Computed values

realgar (arsenic(II) sulfide), (011) slab / r2SCAN+rVV10 / surface energy 0.18 J/m2
ZnNi₃B₂(001) surface (C2/m), non-spin-polarized / r2SCAN / surface energy 1.89 J/m2
rhodium diarsenide(001) surface (P2₁/c) / r2SCAN / surface energy 1.13 J/m2
Al₉Fe₂Ba(21-30) surface (P6/mmm) / r2SCAN / surface energy 1.37 J/m2
Ga₂Co₁₅Y₂(12-32) surface (R-3m) / r2SCAN / surface energy 2.05 J/m2
NiMgO₂(001) surface (I4₁/amd) / r2SCAN+U / surface energy 1.11 J/m2
calcium lanthanum sulfide(100) surface (I-42d) / r2SCAN+rVV10 (remark: may be polar) / surface energy 1.18 J/m2
Hg₂MgSe₃(010) surface (Imm2) / r2SCAN / surface energy 0.20 J/m2
K3O(NO2) (I4cm), (100) surface / r2SCAN / surface energy 0.30 J/m2
Nb4WSi3 (I4/mcm), (211) surface / r2SCAN / surface energy 2.52 J/m2
Mg8Hg3OsS12 (P1), (02-1) surface / r2SCAN (remark: perhaps lowered by a distortion) / surface energy 0.51 J/m2
Ni₄Fe₅(100) surface (I4/mmm) / r2SCAN / surface energy 2.42 J/m2
NiAsO₃(-121) surface (P1) / r2SCAN / surface energy 0.83 J/m2
Ca₅Sb₂Te₂(001) surface (Cmce) / r2SCAN+rVV10 / surface energy 0.73 J/m2
tungsten(210) surface (Pm-3n) / r2SCAN / surface energy 3.72 J/m2; vs observed: W (Im-3m): mean surface energy = 2.9 J/m² (crystal-vapour)
BaSr3Hf4O12 (P4/mmm), (201) surface / r2SCAN / surface energy 1.42 J/m2
CdCa₂As₂(150) surface (Cmc2₁) / r2SCAN / surface energy 0.78 J/m2
Bi₂Si₂O₇(011) surface (P2₁/c) / r2SCAN (remark: perhaps lowered by a distortion) / surface energy 0.63 J/m2
SrBaLi₂H₆(110) surface (Fm-3m) / r2SCAN / surface energy 0.62 J/m2
Ti2CuSi2 (C2/m), (001) surface / r2SCAN / surface energy 1.99 J/m2
SnZn₁₅Ge₁₆As₈P₂₄(1-11) surface (P1) / r2SCAN / surface energy 0.76 J/m2
Zn₂LaPN₄(101) surface (I-42m) / r2SCAN / surface energy 1.56 J/m2
Mo₄Ta₃Ti₂(0001) surface (P-3m1) / r2SCAN / surface energy 2.80 J/m2
TiHf₂N(20-23) surface (P6₃/mmc) / r2SCAN / surface energy 2.12 J/m2
bismuth diselenide(201) surface (C2/m) / r2SCAN+rVV10 (remark: perhaps lowered by a distortion) / surface energy 0.48 J/m2
Zn₈Ni₄Na(111) surface (I4/mmm), non-spin-polarized / r2SCAN / surface energy 1.33 J/m2
cryolite-type Na3CuF6 (P21/c), (001) surface / r2SCAN+U+rVV10 (remark: may be polar) / surface energy 0.73 J/m2
Heusler AlTiCo₂(110) surface / r2SCAN / surface energy 2.54 J/m2
CoCuO₂(10-10) surface (P6₃/mmc), non-spin-polarized / PBEsol / surface energy 1.20 J/m2
Tl2O3 (R-3c), (0001) surface / r2SCAN / surface energy 0.85 J/m2
trizinc diantimonide(31-3) surface (C2/m) / r2SCAN+rVV10 / surface energy 0.48 J/m2
SnTi₂O₆(11-22) surface (P-31m) / r2SCAN+rVV10 / surface energy 1.40 J/m2